Calculated properties

## CdZn3O4 in Pmm2
PET-OMat-S+D3(BJ) (machine-learned potential) results
bulk modulus: 124 GPa

## Co₅IrNi₂Si₄ in No. 121
DFT-PBEsol results
N(E) within ~0.4 eV of EF: 1.040 states/eV per atom
Hill shear modulus: 63.12 GPa
VRH-averaged elastic modulus E: 172.0 GPa
maximum zone-centre phonon frequency ω_max of the modelled cell: 451.9 cm⁻¹
excess enthalpy over a mechanical mixture of P-4m2 Ir₃NiSi₂ and P-4m2 Co₃NiSi₂: 7.166 meV per atom
Poisson's ratio (Hill): 0.362

## AlAsHNa in No. 186, external pressure of 12 GPa
PBE0 results
remark: without LO-TO splitting
highest-frequency Γ mode without LO–TO splitting: 1842 cm⁻¹

## BaSiO3 in R-3m, -1.5% uniaxial strain along [1-100]
r²SCAN+D4 results
volume per atom: 11.6 Å^3/atom

## YAlTe3 in P21/m
DFT-HSE06 results
me*: 0.40 m_e

## GaAlO3 in R3m, at 1 GPa
rev-vdW-DF2 results
volume per atom: 9.9 Å^3/atom

## NiPd₂Zn in No. 225
LAK results
volume per atom: 14.4 Å^3/atom

## Co₄Cu₅ in No. 139
MACE-MPA-0 (machine-learned potential) results
bulk modulus: 153 GPa

## As₂Na₄Zn in No. 166, under biaxial strain of -2.4% in the (0001) plane
WC results
remark: without LO-TO splitting
highest-frequency Γ mode without LO–TO splitting: 342 cm⁻¹

## Al₃As₂GaP₂ in No. 38
DFT-r2SCAN results
static εr: 10.5

## CaGa₂Zn₂ in No. 69
DFT-r2SCAN results
N(E) within ~0.4 eV of EF: 0.327 states/eV per atom
maximum zone-centre phonon frequency ω_max of the modelled cell: 238.0 cm⁻¹

## AlGa₄P₆Tl in No. 156
SG4 results
orientationally averaged effective hole mass (harmonic average): 0.254 m_e

## WMnFeAl in F-43m
DFT-r2SCAN results
calculated band gap Eg: 0.00 eV

## Nb3Co2Mg3 in P-62m
DFT (LDA) results
remark: doubtful: it includes the strain energy of another functional's geometry
heat of formation: 0.08 eV/atom

## Cd4Mg3Se2Te5 in R3m
PET-MAD-S 1.6+D3(BJ) (machine-learned potential) results
bulk modulus: 41 GPa

## Al₂SSe₂ in No. 44
MACE-MPA-0 (machine-learned potential) results
volume per atom: 24.7 Å^3/atom

## C₂SiTi in No. 115
DFT (LDA) results
bulk modulus: 199 GPa

## Al₂Se₅ in No. 87, (001) in-plane biaxial strain of +1%, no out-of-plane cell relaxation
DFT-HSE06 results
calculated band gap Eg: 2.38 eV

## Cd₃Se₂Te₄Zn₃ in No. 8
DFT-HSE06 results
calculated band gap Eg: 1.21 eV

## AlMoTi₃W in No. 139
DFT-HSE06 results
N(E) within ~0.4 eV of EF: 0.721 states/eV per atom

## rock-salt scandium mononitride, +1.5% [111] uniaxial strain
DFT (LDA) results
softest optical mode frequency at q = 0 (negative if unstable): 304.7 cm⁻¹

## Ta2Pd in I4/mmm
DFT-r2SCAN results
volume per atom: 16.8 Å^3/atom

## TiMoCN in Pmm2
HISS results
calculated band gap Eg: 0.00 eV

## CoPdSn₂ in No. 164
DFT-r2SCAN results
volume per atom: 18.3 Å^3/atom

## Ca₂MgS₃ in No. 71
DFT-PBEsol results
heat of formation: -1.95 eV/atom

## AlAs₅GaIn₂Sb in No. 8, +4.5% [001] uniaxial strain, lateral dimensions fixed
DFT-r2SCAN results
softest optical mode frequency at q = 0 (negative if unstable): 43.83 cm⁻¹

## B₄MnZr₂ in No. 71
DFT-HSE06 results
calculated band gap Eg: 0.00 eV

## GaMg₃Sr₂ in No. 166
DFT-r2SCAN results
length of lattice vector a: 6.215 Å
c: 15.38 Å
density: 3.079 g cm⁻³
⟨dNN⟩: 3.287 Å
mean Sr–neighbor distance (16 nearest neighbors): 3.697 Å

## As₃Rh₄SbSe₄ in No. 146
DFT-PBEsol results
polycrystalline longitudinal sound velocity: 5.564 km/s
shear sound speed (polycrystalline): 3.173 km/s
θD^el: 401.5 K

## Co₇Ir in No. 225, lattice parameters set to IrRh₇ values
DFT-r2SCAN results
⟨dNN⟩: 2.691 Å
average Co-site bond length (12 nearest neighbors): 2.691 Å

## CdK₄P₂ in No. 166
PET-OMAD-S (machine-learned potential) results
volume per atom: 35.0 Å^3/atom

## O₁₂Tl₆W in No. 148, lattice parameters set to Sc₆WO₁₂ values
DD-RSH-CAM results
calculated minimum direct band gap: 2.855 eV